Crystal & Symmetry & System & Functional & Remark & Result \\
\hline
Pd2Si & P-62m & solute Fe atoms, chemical-potential range limited by precipitation of the pure elements or by vacancies forming spontaneously, without other compounds as competing phases & RPBE on r2SCAN geometries & the same calculation in r2SCAN missed its lab check; this route is in doubt & activation energy for Pd-vacancy-mediated diffusion at equilibrium under Pd-rich conditions, referenced to the most stable site 3.51 eV; equilibrium E_a for Pd-vacancy-assisted diffusion from the ground-state site, Si-rich 1.26 eV \\
hexagonal La2O3 & - & Ge–Ge complex (Ge_La–Ge_La), charge -2, on the O site with 4 La at 2.37 to 2.45 Å, atom: O with 1 Ge at 1.83 Å and 2 La at 2.35 to 2.46 Å, part of the defect & HSE06 ΔSCF on r2SCAN geometries & such values missed their lab check & O 1s binding energy minus its site-averaged value in the defect-free lattice 0.09 eV \\
Cd–Se bond oxidation in Cd(OH)(H2O)2-SeH (CdSe cluster model) by aqueous H2O2 & - & 3 further explicit waters, etchant at 1 mol/L, a second alternative to the lowest path found, multistep oxidation & PBE0-D3(BJ)/SMD//B3LYP-D4 & this method missed its lab check; the vibrations don't confirm a saddle; the metal has fewer neighbors than in many solids, so may react far more easily than its film; the metal may hold too few waters; ωB97M-V's barriers on metals are below measured ones & largest free energy barrier at 25 °C measured from the reactants or any preceding minimum 94.5 kJ/mol \\
Si0.5Ge0.5(100), with OH on each dimer's Si and H on its Ge, on alternate sides of the row & - & etch step (*GeH)(*Si)2Si(OH) + H2O(g) + H2O(g) → (*GeH)(*Si)Si(OH)2 + *SiH + H2O(g) (H2O breaking the Si-Si back bond, with a second H2O as the proton's relay), at the Si that starts bonded to O at 1.66, Si at 2.35, Si at 2.36 and Ge at 2.47 Å, whose 2.36 Å bond breaks, 1.22 nm² cell & r2SCAN+rVV10 & its k-points omit Γ, so the gap may be too wide; one random arrangement of the alloy & lowest unoccupied eigenvalue of the reacted slab, referenced to the vacuum level, with no gas-phase products present -3.09 eV \\
pristine Pt(111) & - & ordered monolayer of the sulfonic acid C12H26O3S (R-SO3H → RSO3* + ½ H2, R = dodecyl), 2-molecule cell, 4.28 molecules/nm² & rev-vdW-DF2 & this kind of calculation missed its lab check; such tilts were far too large; includes a rearrangement of the surface & mean tilt angle θ of the tails relative to the surface normal 42 ° \\
a bilayer of HfSSe (Se-Hf-S from the bottom) on HfS2 in AbC BaC stacking & - & sites lettered from the bottom, anions in capitals, strained to a common lattice & r2SCAN+rVV10 & not checked against measurements & total energy relative to the AbC AcB stacking 2.28 meV per unit cell; distance from the top atomic plane of the lower layer to the bottom atomic plane of the upper layer 3.155 Å; ΔV (top vacuum − bottom vacuum) -17.8 mV; rigid-layer shear mode frequency 12.7 cm^-1; interlayer breathing mode of rigid layers 29.1 cm^-1; interlayer electron transfer (bottom to top) 0.99 ×10¹² cm⁻² \\
P substituting for Ir at the coincidence interface of IrAl(110) with Ta-terminated WC-type TaN(0001) & - & solute coverage 1 atom per 1.14 nm², 9:16 coincidence cell, 5.9° rotation, TaN strained -0.4% and -4.2% & r2SCAN & not checked against measurements; an idealized interface, with no sites tried inside the TaN & min E_seg vs. substitutional solute in bulk IrAl (E_seg < 0: segregation favored) -2.16 eV \\
rutile TiO2/HfO2 (101) superlattice & - & period: 3 + 1 cation planes, stress: zero, space group: P21/c & HSE06 on r2SCAN+rVV10 geometries & not checked against measurements; the rutile cell can't hold a distortion that may lower it & calculated E_g 3.58 eV \\
amorphous phase of In-Ga-Zn-O with 1:4:1 cation stoichiometry & - & O atom (bonded to 2 Ga and 1 Zn; 2.54 Å from the defect) at interstitial H (charge -1; as H on metal; nearest metals Ga at 1.7 Å, Ga at 1.8 Å, Ga at 2.7 Å, Ga at 2.9 Å and Zn at 3.2 Å) & HSE06 on r2SCAN geometries & such values missed their lab check; a learned potential made the glass; usually not the lowest form at this charge & ¹⁷O quadrupolar coupling constant C_Q 5.55 MHz \\
HfSiO4 & I41/amd & B on Si's site next to N on O's site, charge -1, spin 1/2, about Cs symmetry, nucleus: O with 1 Si at 1.62 Å and 2 Hf at 2.11 to 2.25 Å, 2.88 Å from the atom with the most spin, mean of 2 alike & r2SCAN on HSE06 geometries & - & spin-up minus spin-down electron count in the atom's Voronoi cell 0.018 electrons \\
wurtzite AlN & - & Ca–O complex (Ca_Al–O_N), most stable geometry for each charge state & r2SCAN & not checked against measurements & relaxation volume ΔV_rel of the 0 charge state 10.3 Å3; formation energy sensitivity to equibiaxial tensile strain in the (001) plane for the defect with charge 0, ∂E_form/∂ε -260 meV/%; strain derivative of the defect formation energy for uniaxial stress along [100] (tensile strain positive), charge state 0, minimum over defect orientations -105 meV/%; rate of change of the formation energy with uniaxial-stress tensile strain along [100], q = 0, highest value over orientations -69 meV/% \\
fluorinated monoclinic HfO2(-111), with 18.3 F per nm², after adding 6.1 HF per nm² & - & one impact of a neutral 50 eV Ar atom, 0° incidence (along the normal), aimed 0.1 Å from the top Hf atom, passing an F 1.6 Å above the top at 1.11 Å and another F 1.2 Å above the top at 1.72 Å, slab temperature 0 K & r2SCAN & not checked against measurements; a longer run might end differently; one trajectory, not a mean & residual energy change ΔE (relaxed slab and departed species at rest minus unperturbed slab and free projectile) 3.63 eV \\
a bilayer of GaSe-type Ga2SSe (S-Ga-Ga-Se from the bottom) on ZrS2 in AbC AbbA stacking & - & sites lettered from the bottom, anions in capitals, strained to a common lattice & LDA & not checked against measurements & distance from the top atomic plane of the lower layer to the bottom atomic plane of the upper layer 2.807 Å; ΔV (top vacuum − bottom vacuum) 278.1 mV; rigid-layer shear mode frequency 21.4 cm^-1; interlayer breathing mode of rigid layers 36.7 cm^-1 \\
pristine Ru(0001) & - & surface Ru atom (bonded to H and 9 Ru; level with the adsorbate-free surface's top heavy atom) beside intact adsorbed Pt(MeCp)Me3, adsorbed at a surface density of 0.99 × 10¹⁴ per cm² & RPBE ΔSCF on r2SCAN+rVV10 geometries & its lab check passed, but had no case like this; partly dissociated, with a bond stretched by over 18%; at best metastable, as a reacted form is lower & Ru 3d5/2 BE (vs. E_F, one-point calibration to experiment) 279.70 eV; Ru 3d5/2 CLS relative to the substrate component -0.30 eV \\
CHCCHC* → CCHCC* + H* on Al/Cu-terminated θ-CuAl2(101) & - & - & optB88-vdW//rev-vdW-DF2 & not checked against measurements & Δ_rE for separately adsorbed species 0.42 eV \\
(101) surface of α-cristobalite SiO2 with 4.9 Q³ silanols/nm² & - & band of the bend of CH bonded to two C (mixed with the C-C stretch of CH bonded to two C; O-C stretch of CH3 bonded to O; the 3rd highest in wavenumber of 8 such; one mode per cell) at the reacting site after the step O-H* + SiPh(OMe)3 → O-SiPh(OMe)2* + MeOH, in-plane cell area of 1.6 nm² & r2SCAN+rVV10 & not checked against measurements; the product may have lower forms & IR intensity per cell from the dynamic dipole normal to the surface 42 km/mol \\
amorphous In-Zn-O with In:Zn = 2:1 & - & O atom (bonded to 2 In and 2 Zn; 3.29 Å from the defect) at an O vacancy (charge 0; the missing O was bonded to 1 In and 3 Zn; nearest metals Zn at 1.9 Å, In at 2.2 Å, Zn at 2.3 Å, Zn at 2.3 Å and In at 3.3 Å) & LAK on r2SCAN geometries & such values missed their lab check; a learned potential made the glass; includes a lasting rearrangement of the glass & ¹⁷O quadrupolar coupling constant C_Q 1.49 MHz \\
4H-SiC & - & vanadium at the Si position adjacent to the F interstitial, 4H polytype, charge -2, spin 1, on the hexagonal site of Si, about Cs symmetry, nucleus: Si with 4 C at 1.82 to 1.90 Å, 3.11 Å from the atom with the most spin, mean of 2 alike & HSE06 & the isotropic part lacks core polarization & ²⁹Si A-tensor principal component of least magnitude -10.9 MHz; median-magnitude eigenvalue of A(²⁹Si) -11.0 MHz; largest-magnitude principal value of the ²⁹Si hyperfine tensor -13.1 MHz \\
aqueous oxidation of the Ge-Ge bond of Ge(OGeH3)3-GeH3 (a cluster model of germanium under its native oxide) by HO2⁻ & - & 1 M etchant, +3 explicit H2O, multi-step oxidation & B3LYP-D4/C-PCM & this method missed its lab check; ωB97M-V's barriers for Ge and SiGe are far above those from measured etch rates & Gibbs free energy increase at 25 °C between the two points that define the ωB97M-V barrier 60.2 kJ/mol \\
InGaZnO4 glass & - & reaction Ga-O + H2O → Ga-OH + H-O of one molecule with one Ga-O bond, representative Ga–O bond of 1.87 Å, attacked Ga 5-coordinated by O, leaving O bonded to 1 Ga, 2 Zn and 1 In at 103°, 106° and 131° to the bond & r2SCAN+rVV10 & a learned potential made the glass; other bonds change too & ZPE correction to the energy of the unreacted molecule next to the bond (relative to the free gas and bare glass) 0.09 eV \\
Mo & Im-3m & brittle cleavage along a (100) sheet of Cd solutes occupying Mo lattice sites, cadmium sheet concentration 2.52/nm², equivalent to 1 in every 4 primitive planar cells, neutral supercell, split at an interlayer distance of 1.58 Å & r2SCAN+rVV10 on r2SCAN geometries & not checked against measurements; r2SCAN probably overstates the clean faces' magnetism & relaxed work of separation W_sep (both surfaces combined) 6.25 J m⁻² \\
tetragonal (P42/nmc) ZrO2 with La on 12.5% of the cation sites and Mo on 6.25% of the cation sites & - & stress-free, one quasi-random Zr26La4Mo2O64 cell & PBEsol & not checked against measurements; the tetragonal cell is distorted, and is tetragonal only on average & orientationally averaged ε_∞ 5.59 \\
gas-phase dissociative ionization e⁻ + Y(NEtMe)2(OH) → Y(NEtMe)(OH)⁺ (rearranged) + NEtMe + 2 e⁻ & - & - & r2SCAN-D4//ωB97X-D3(BJ) & not checked against measurements & thermochemical reaction threshold ΔE(0 K) 8.39 eV \\
the reaction HCOOH* → COOH* + H* on Ir(111) precovered with 3.1 acac per nm² & - & 1.61 nm² cell, acac: acetylacetonate & rev-vdW-DF2 & the layer has a lower arrangement that the search missed; counts from the reactant's rearranged layer; the top may be too high, as its layer is in a higher form than the reactant's; the search may have missed a lower arrangement of the layer & C–H distance in the transition state, breaking bond 1.32 Å; transition-state imaginary-mode wavenumber with immobile slab atoms, sign dropped 817 cm^-1; Q_ads^TS (Bader, net) -0.48 e; ZPE correction to the forward barrier -0.16 eV \\